Simulation summary

Pd₂PtSi₄Ti (space group Pm) by DFT (PBE) (remark: doubtful: it relaxed to a cell whose proportions differ from the given one's by over 8%) -> G_Hill 49.42 GPa, Hill-averaged Young's modulus 132.6 GPa
ordered CdS₀.₂₅Se₀.₇₅ (space group Pmm2) by rev-vdW-DF2 -> E_form -0.41 eV per atom